First-principles data

HSE predicts that the Hf4CuGa (101) surface (P4/mcc, #124) (film thickness 4.0 Å) (remark: doubtful: it includes the strain energy of another functional's geometry) has a surface energy per unit area of 1.86 J m⁻².
GGA-PBEsol gives the HfTa2NbC4 (11-20) surface (R3m, #160) (film thickness 4.8 Å) a vacuum work function of 4.00 eV.
r²SCAN predicts that the Ta2Ru3 (110) surface (I4/mmm, #139) (film thickness 6.7 Å) has a vacuum work function of 4.69 eV.
HSE gives a (100) film of La2SnSe5 (thickness t ≈ 12 Å (ordered-cell indices)) a vacuum work function of 5.45 eV.
r²SCAN gives As substituting for Ge in GeSi4 (I41/a) (1 in 8) a substitution energy E_sub of 0.53 eV.
HSE gives a Nb atom occupying a W lattice site (NbW) (next to 5 S and 1 Te) in a sheet of ordered WS1.5Te0.5 (substituted fraction x = 1/12) (remark: doubtful: the k-mesh, or the interpolation on it, may be too coarse) a vacuum work function of 5.81 eV.
HISS predicts that the Na2ZnPH (100) surface (P21/m, #11) (film thickness 17.9 Å) has a calculated E_gap of 1.82 eV.
HSE12s predicts that the (001) surface of MnPt3Cu (Cmcm) (5.8 Å film) (remark: not the ground state; doubtful: it includes the strain energy of another functional's geometry) has a surface energy per unit area of 1.81 J m⁻².